r2SCAN+rVV10 predicts that the reaction SiH3* → SiH* + H2(g) (elimination from an adsorbed fragment; the group's H leaves with one of its own H atoms) at two bonded surface atoms (Si-SiH3 and Si-H) on otherwise hydrogen-terminated Si(110) surface (1.25 nm² simulation cell) (remark: not checked against measurements; the saddle covers only part of the step) has a ΔE‡ of 2.08 eV and an overall kinetic barrier for reaction and desorption (largest cumulative climb between any state and a later one) of 2.18 eV.
HSE06-D3(BJ)//r2SCAN+rVV10 predicts that the reaction O-HfCl3* + H2O + H2O → O-HfCl2(OH)* + HCl + H2O (co-reactant's ligand exchange; following O-H* + HfCl4 → O-HfCl3* + HCl; the grafted Hf is bonded to one O and one OH of the surface) on silanol-terminated SiO2(101) in the α-cristobalite structure, αOH = 4.9 OH/nm² (single silanols only) (1.63 nm² simulation cell) (remark: r2SCAN+rVV10 missed its lab check on barriers; a lower path may exist; the saddle may be that of another motion) has an activation energy from the adsorbed state of 1.38 eV, a ΔE‡ measured from the infinitely separated reactants of -0.40 eV, an Eb,rev referenced to the adsorbed products of 0.13 eV and an overall kinetic barrier for reaction and desorption (largest cumulative climb between any state and a later one) of 2.07 eV.